{"formula": "Ru (ruthenium metal)", "sg": "P63/mmc, no. 194", "case": "free-standing (10-10) slab, 1.17 nm thick,, 10 atomic layers, both faces Ru-terminated and cut 0.78 Å above the next layer, with 8.7 F atoms/nm² adsorbed in an ordered layer on the top face, 300 K, current along [1-210], by projection on atomic spheres", "xc": "DFT (r2SCAN)", "remark": "magnetic here, unlike the bulk, perhaps spuriously; functionals differ widely on its moments", "fraction of the ballistic conductance carried by the adsorbed F atoms [%]": 1.3, "relative contribution of atomic layer 1 from the top to the ballistic conductance [%]": 12.9, "relative contribution of atomic layer 2 from the top to the ballistic conductance [%]": 12.8, "relative contribution of atomic layer 3 from the top to the ballistic conductance [%]": 8.0, "relative contribution of atomic layer 4 from the top to the ballistic conductance [%]": 7.7, "relative contribution of atomic layer 5 from the top to the ballistic conductance [%]": 9.2}
{"formula": "Al1 Os1", "sg": "Pm-3m, no. 221", "case": "free-standing (111) slab, 1.12 nm thick,, 13 atomic layers, both faces Al-terminated, 300 K, current along [10-1], by projection on atomic spheres", "xc": "DFT (r2SCAN)", "proportion of the total ballistic conductance G_bal in atomic plane 1 from the top (a plane of aluminum) [%]": 1.8, "proportion of the total ballistic conductance G_bal in atomic plane 2 from the top (a plane of osmium) [%]": 16.7, "proportion of the total ballistic conductance G_bal in atomic plane 3 from the top (a plane of aluminum) [%]": 0.6, "proportion of the total ballistic conductance G_bal in atomic plane 4 from the top (a plane of osmium) [%]": 14.9, "proportion of the total ballistic conductance G_bal in atomic plane 5 from the top (a plane of aluminum) [%]": 0.2, "proportion of the total ballistic conductance G_bal in atomic plane 6 from the top (a plane of osmium) [%]": 15.7}
{"formula": "Al3Sc (scandium trialuminide)", "sg": "Pm-3m, no. 221", "case": "free-standing (110) slab, 1.3 nm thick,, 9 atomic layers, both faces Al-terminated, with 4.2 N atoms/nm² adsorbed in an ordered layer on the top face, 300 K, current along [001], by projection on atomic spheres", "xc": "DFT (r2SCAN)", "fraction of the ballistic conductance carried by the adsorbed N atoms [%]": 3.3, "proportion of the total ballistic conductance G_bal in atomic plane 1 from the top (a plane of aluminum) [%]": 3.8, "G_layer/G_total (ballistic, layer 2 from the top, Al/Sc) [%]": 13.2, "proportion of the total ballistic conductance G_bal in atomic plane 3 from the top (a plane of aluminum) [%]": 5.0, "G_layer/G_total (ballistic, layer 4 from the top, Al/Sc) [%]": 17.8, "proportion of the total ballistic conductance G_bal in atomic plane 5 from the top (a plane of aluminum) [%]": 4.8}
{"formula": "Al3Zr", "sg": "I4/mmm", "case": "free-standing 1.27 nm thick (110) film, D023 structure, 9 atomic layers, both faces Al-terminated, 300 K, current along [1-10], by projection on atomic spheres", "xc": "DFT (r2SCAN)", "proportion of the total ballistic conductance G_bal in atomic plane 1 from the top (a plane of aluminum) [%]": 4.9, "G_layer/G_total (ballistic, layer 2 from the top, Al/Zr) [%]": 19.8, "proportion of the total ballistic conductance G_bal in atomic plane 3 from the top (a plane of aluminum) [%]": 3.5, "G_layer/G_total (ballistic, layer 4 from the top, Al/Zr) [%]": 19.9, "proportion of the total ballistic conductance G_bal in atomic plane 5 from the top (a plane of aluminum) [%]": 3.8}
{"formula": "TiSi2", "sg": "Fddd", "case": "free-standing 1.24 nm thick (111) film, with a the shortest axis and c the longest, 20 atomic layers, both faces Si-terminated and cut 0.28 Å above the next Si layer, with 4.4 H atoms/nm² adsorbed in an ordered layer on the top face, 300 K, current along [1-10], by projection on atomic spheres", "xc": "DFT (r2SCAN)", "proportion of the total ballistic conductance G_bal in atomic plane 18 from the top (a plane of silicon) [%]": 2.4, "proportion of the total ballistic conductance G_bal in atomic plane 19 from the top (a plane of silicon) [%]": 3.1, "proportion of the total ballistic conductance G_bal in atomic plane 20 from the top (a plane of silicon) [%]": 2.4}
{"formula": "Ti (titanium)", "sg": "P63/mmc, no. 194", "case": "freestanding 1.02-nm-diameter nanowire oriented along the [10-10] direction, 24 atoms per repeat, 300 K, current along the wire, by projection on atomic spheres", "xc": "DFT (r2SCAN)", "remark": "magnetic here, unlike the bulk, perhaps spuriously; a lower magnetic state may have been missed", "proportion of the total ballistic conductance G_bal on atoms with reduced coordination [%]": 79.0}
{"formula": "Ni", "sg": "Fm-3m", "case": "free-standing 0.52 nm thick (100) film, 3 atomic layers, 300 K, current along [011], by projection on atomic spheres", "xc": "DFT-PBEsol", "relative contribution of atomic layer 1 from the top to the ballistic conductance [%]": 33.7, "relative contribution of atomic layer 2 from the top to the ballistic conductance [%]": 32.7}
{"formula": "CuAl2", "sg": "I4/mcm", "case": "free-standing 3.11 nm thick (110) film, 29 atomic layers, both faces Al-terminated and cut 1.35 Å above the next Al layer, with 4.9 F atoms/nm² adsorbed in an ordered layer on the top face, 300 K, current along [001], by projection on atomic spheres", "xc": "DFT (r2SCAN)", "fraction of the ballistic conductance carried by the adsorbed F atoms [%]": 0.4, "proportion of the total ballistic conductance G_bal in atomic plane 1 from the top (a plane of aluminum) [%]": 2.0, "proportion of the total ballistic conductance G_bal in atomic plane 2 from the top (a plane of aluminum) [%]": 1.2, "proportion of the total ballistic conductance G_bal in atomic plane 3 from the top (a plane of copper) [%]": 6.2, "proportion of the total ballistic conductance G_bal in atomic plane 4 from the top (a plane of aluminum) [%]": 1.2, "proportion of the total ballistic conductance G_bal in atomic plane 5 from the top (a plane of aluminum) [%]": 2.8}
{"formula": "IrSi (iridium monosilicide)", "sg": "Pnma, no. 62", "case": "free-standing (001) slab, 3.14 nm thick,, 40 atomic layers, both faces Si-terminated and cut 0.89 Å above the next Ir layer, 300 K, current along [010], by projection on atomic spheres", "xc": "DFT (r2SCAN)", "proportion of the total ballistic conductance G_bal in atomic plane 19 from the top (a plane of iridium) [%]": 4.9, "proportion of the total ballistic conductance G_bal in atomic plane 20 from the top (a plane of silicon) [%]": 0.4}
{"formula": "Al3 Cu2", "sg": "P-3m1, no. 164", "case": "freestanding 0.74-nm-diameter nanowire oriented along the [10-10] direction, 21 atoms per repeat, as Al13Cu8, 300 K, current along the wire, by projection on atomic spheres", "xc": "DFT (r2SCAN)", "remark": "partly reconstructed from the ideal cut", "proportion of the total ballistic conductance G_bal on atoms with reduced coordination [%]": 84.0}
{"formula": "MoSi2", "sg": "I4/mmm", "case": "free-standing 1.19 nm thick (101) film, 12 atomic layers, both faces Si-terminated and cut 0.99 Å above the next Mo layer, with 7.4 H atoms/nm² adsorbed in an ordered layer on the top face, 300 K, current along [010], by projection on atomic spheres", "xc": "DFT (r2SCAN)", "fraction of the ballistic conductance carried by the adsorbed H atoms [%]": 0.1, "proportion of the total ballistic conductance G_bal in atomic plane 1 from the top (a plane of silicon) [%]": 1.4, "proportion of the total ballistic conductance G_bal in atomic plane 2 from the top (a plane of molybdenum) [%]": 14.0, "proportion of the total ballistic conductance G_bal in atomic plane 3 from the top (a plane of silicon) [%]": 0.4, "proportion of the total ballistic conductance G_bal in atomic plane 4 from the top (a plane of silicon) [%]": 0.7, "proportion of the total ballistic conductance G_bal in atomic plane 5 from the top (a plane of molybdenum) [%]": 10.6}
{"formula": "TaN", "sg": "Fm-3m", "case": "free-standing 2.2 nm thick (100) film, 10 atomic layers, 300 K, current along [011], by projection on atomic spheres", "xc": "DFT (r2SCAN)", "G_layer/G_total (ballistic, layer 7 from the top, Ta/N) [%]": 8.7, "G_layer/G_total (ballistic, layer 8 from the top, Ta/N) [%]": 9.5, "G_layer/G_total (ballistic, layer 9 from the top, Ta/N) [%]": 11.4, "G_layer/G_total (ballistic, layer 10 from the top, Ta/N) [%]": 10.9}
{"formula": "Re", "sg": "P63/mmc", "case": "free-standing 1.05 nm thick (10-11) film, 10 atomic layers, both faces Re-terminated and cut 0.35 Å above the next layer, 300 K, current along [1-210], by projection on atomic spheres", "xc": "DFT (r2SCAN)", "relative contribution of atomic layer 1 from the top to the ballistic conductance [%]": 14.2, "relative contribution of atomic layer 2 from the top to the ballistic conductance [%]": 14.7, "relative contribution of atomic layer 3 from the top to the ballistic conductance [%]": 6.9, "relative contribution of atomic layer 4 from the top to the ballistic conductance [%]": 6.7, "relative contribution of atomic layer 5 from the top to the ballistic conductance [%]": 7.5}
{"formula": "Cu (copper)", "sg": "Fm-3m, no. 225", "case": "free-standing (110) slab, 1.14 nm thick,, 9 atomic layers, with 5.5 Cl atoms/nm² adsorbed in an ordered layer on the top face, 300 K, current along [1-10], by projection on atomic spheres", "xc": "DFT (r2SCAN)", "relative contribution of atomic layer 6 from the top to the ballistic conductance [%]": 11.5, "relative contribution of atomic layer 7 from the top to the ballistic conductance [%]": 11.1, "relative contribution of atomic layer 8 from the top to the ballistic conductance [%]": 11.6, "relative contribution of atomic layer 9 from the top to the ballistic conductance [%]": 10.7}
{"formula": "NiSi (nickel monosilicide)", "sg": "Pnma, no. 62", "case": "free-standing (100) slab, 1.28 nm thick,, 20 atomic layers, both faces Si-terminated and cut 0.87 Å above the next Ni layer, with 5.4 N atoms/nm² adsorbed in an ordered layer on the top face, 300 K, current along [010], by projection on atomic spheres", "xc": "DFT (r2SCAN)", "remark": "partly reconstructed from the ideal cut; magnetic here, unlike the bulk, perhaps spuriously; functionals differ widely on its moments", "proportion of the total ballistic conductance G_bal in atomic plane 18 from the top (a plane of nickel) [%]": 9.0, "proportion of the total ballistic conductance G_bal in atomic plane 19 from the top (a plane of nickel) [%]": 10.4, "proportion of the total ballistic conductance G_bal in atomic plane 20 from the top (a plane of silicon) [%]": 2.9}
{"formula": "AuAl2 (purple gold)", "sg": "Fm-3m, no. 225", "case": "free-standing (100) slab, 2.9 nm thick,, 19 atomic layers, both faces Al-terminated, 300 K, current along [011], by projection on atomic spheres", "xc": "DFT (r2SCAN)", "proportion of the total ballistic conductance G_bal in atomic plane 7 from the top (a plane of aluminum) [%]": 3.7, "proportion of the total ballistic conductance G_bal in atomic plane 8 from the top (a plane of gold) [%]": 6.5, "proportion of the total ballistic conductance G_bal in atomic plane 9 from the top (a plane of aluminum) [%]": 3.9, "proportion of the total ballistic conductance G_bal in atomic plane 10 from the top (a plane of gold) [%]": 6.7}